Simulation summary

Crystal	Space group	Functional	Static refractive index n(0)	Optical dielectric constant	Optical constant n at 589 nm	Δn(λ → ∞)	Birefringence value (Δn) at λ = 589 nm	Abbe number
hexagonal Sm2OSeF2	P63/m	r2SCAN shifted to the HSE06 gap	2.13	4.52	2.20	0.102	0.124	22